DFT results

## wurtzite aluminium nitride, Al_{N} center, charge +3, spin 1/2, about C1 symmetry, nucleus: Al with 3 N at 1.79 to 1.94 Å and 1 Al at 2.31 Å, 2.31 Å from the atom with the most spin
HSE06 hybrid DFT results
remark: this charge is never the stable one
e²qQ/h of ²⁷Al: -19.1 MHz
electric field gradient asymmetry parameter: 0.86
spin-up minus spin-down electron count in the atom's Voronoi cell: 0.181 electrons
l = 0 projected spin population in the atom's PAW sphere: 0.013 electrons
p-projected spin magnetization within the atom's PAW sphere: 0.054 electrons
d-projected spin magnetization within the atom's PAW sphere: 0.015 electrons

## sapphire (aluminum(III) oxide), H_{i}-V_{O} associate, charge 0, spin 1/2, about C1 symmetry, nucleus: Al with 1 H at 1.81 Å and 5 O at 1.85 to 2.04 Å, 3.6 Å from the atom with the most spin
DD-PBE0 on HSE06 geometries results
remark: this charge is never the stable one
e²qQ/h of ²⁷Al: 4.26 MHz
spin-up minus spin-down electron count in the atom's Voronoi cell: 0.013 electrons

## alpha-quartz SiO2 (P3221), Al on Si's site next to C on Si's site, charge +1, spin 1, about C1 symmetry, nucleus: Al with 4 O at 1.68 to 1.81 Å, part of the defect, 3.56 Å from the atom with the most spin
r2SCAN on HSE06 geometries results
e²qQ/h of ²⁷Al: -11.3 MHz
spin-up minus spin-down electron count in the atom's Voronoi cell: -0.013 electrons